Formula, Space group, Theory, Unit-cell edge length a [Å], Unit-cell parameter b [Å], c-axis length [Å], D_calc [g/cc], Mean nearest-neighbor separation [Å], Cell angle beta (conventional cell) [degrees]
monoclinic CdCu2GeSe3Te, Cm, r²SCAN, 8.328, 8.298, 6.977, 5.751, 2.464, 125.9